Calculated properties

Within hybrid DFT (HSE06), interstitial H near the SiO₂/Si(110) interface (0.0 Å into the Si from interface 2, bonded to 1 O at charge +1, bonded to 1 Si at charge -1) (remark: one site in one model; its depth differs with its charge; this method missed its lab check) is found to have an Et − Ev (+1/-1), Si of 0.85 eV, a trap level depth Ec − Et for the +1/-1 transition, relative to Ec of silicon of 0.27 eV, a (+1/-1) charge transition level above the a-SiO₂ VBM of 4.45 eV and a thermodynamic transition level (+1/-1), energy below the conduction band minimum of amorphous SiO₂ of 3.02 eV.

Within HISS, nitrogen vacancy near the interface of silicon (001) with Si₃N₄ (1.6 Å into the amorphous Si3N4 from interface 2, at a site bonded to 3 Si) (remark: one site in one model; one charge is only metastable; the glass itself may hold the carrier; the same calculation in HSE06 missed its lab check) is found to have an Et − Ev (+1/0), Si of 2.33 eV, an Et − Ev (+1/-1), Si of 2.24 eV and an Et − Ev (0/-1), Si of 2.16 eV.

Within DFT (r2SCAN), an O vacancy near an interface of the HfO₂/SiO₂/Si(001) stack (2.2 Å into the amorphous SiO2 from interface 1, the upper (001) face of Si against SiO2, at a site bonded to 2 Si) (remark: one site in one model; one charge is only metastable; not converged with the cell's size; the same calculation in HSE06 missed its lab check) is found to have an Et − Ev (+2/+1), Si of -1.20 eV, an Et − Ev (+2/0), Si of -1.15 eV and an Et − Ev (+1/0), Si of -1.10 eV.

Within DFT (r2SCAN), interstitial O near the Si₄O₅N₂/Si(001) interface (5.0 Å into the amorphous Si4O5N2 from interface 2, bonded to 1 N + 1 Si at charge 0, bonded to 2 Si at charge -2) (remark: one site in one model; a metastable level in HSE06; not converged with the cell's size; its depth differs with its charge; the same calculation in HSE06 missed its lab check) is found to have an Et − Ev (0/-1), Si of 0.15 eV and an Et − Ev (-1/-2), Si of 0.20 eV.